Simulation summary

Calculations on antimony substituting for selenium (site 1 of 4) in hexagonal ordered In0.75Ga0.25Se (P-6m2, no. 187) (on 1 of 24 sublattice sites) with rVV10 yield a ΔE_sub of 1.30 eV. Calculations on tin substituting for antimony in monoclinic SbTe5 (P2/m, no. 10) (on 1 of 4 sublattice sites) with PET-OMat-S (machine-learned potential) yield a ΔE_sub of -0.26 eV. Calculations on nitrogen substituting for phosphorus (site 1 of 5) in monoclinic InGa7P5As3 (Pm, no. 6) (on 1 of 10 sublattice sites) with r²SCAN+SOC (remark: doubtful: it includes the strain energy of another functional's geometry) yield a ΔE_sub of 1.64 eV. Calculations on cadmium substituting for lithium in tetragonal Li2LaAlO4 (I-42m, no. 121) (on 1 of 8 sublattice sites) with PBEsol (remark: doubtful) yield a ΔE_sub of 4.58 eV. Calculations on tin substituting for aluminum in trigonal Sr3ZrAl2O9 (P-3m1, no. 164) (on 1 of 4 sublattice sites) with PET-OMat-S (machine-learned potential) yield a ΔE_sub of 2.18 eV. Calculations on phosphorus substituting for sulfur in 2H-tantalum disulphide (P63/mmc, no. 194) (on 1 of 16 sublattice sites) with LDA (remark: doubtful: it includes the strain energy of another functional's geometry) yield a ΔE_sub of 2.03 eV. With r²SCAN+SOC, we obtain for tungsten substituting for zirconium (12-fold site) in monoclinic Zr3Cu4Si4 (C2/m, no. 12) (on 1 of 9 sublattice sites) a ΔE_sub of 2.89 eV. Calculations on arsenic substituting for selenium (site 1 of 2) in monoclinic SrCa5Se6 (C2/m, no. 12) (on 1 of 18 sublattice sites) with r²SCAN+rVV10 yield a ΔE_sub of 3.18 eV. Calculations on aluminum substituting for germanium (next to 1 Ge, 4 Si, 1 V and 4 W) in tetragonal VW2Ge3Si3 (I4mm, no. 107) (on 1 of 12 sublattice sites) with HSE06 yield a ΔE_sub of -0.37 eV. With HSE06, we obtain for zinc substituting for silver in rhombohedral AgCu6 (R-3, no. 148) (on 1 of 4 sublattice sites) a ΔE_sub of -0.63 eV. Calculations on cadmium substituting for indium (site 2 of 3) in tetragonal Ag2In5 (I4/mmm, no. 139) (on 1 of 25 sublattice sites) with PET-MAD-S 1.6 (machine-learned potential) yield a ΔE_sub of -0.05 eV. Calculations on carbon substituting for nitrogen (site 1 of 3) in rhombohedral YSc4N5 (R-3m, no. 166) (on 1 of 15 sublattice sites) with MACE-MPA-0 (machine-learned potential) yield a ΔE_sub of 3.67 eV. With r²SCAN, we obtain for tin substituting for indium in orthorhombic Sc4InAlN6 (Pmm2, no. 25) (on 1 of 4 sublattice sites) a ΔE_sub of 0.49 eV. Calculations on platinum substituting for germanium in A15 Cr3Ge (on 1 of 8 sublattice sites) with optB88-vdW (remark: doubtful: it includes the strain energy of another functional's geometry) yield a ΔE_sub of 0.06 eV. Calculations on potassium substituting for lanthanum in cubic Mg2LaAg (F-43m, no. 216) (on 1 of 8 sublattice sites) with HSE06 yield a ΔE_sub of 2.20 eV. With r²SCAN, we obtain for platinum substituting for rhodium in tetragonal RhNi3Al4 (P4/mmm, no. 123) (on 1 of 4 sublattice sites) a ΔE_sub of 0.31 eV.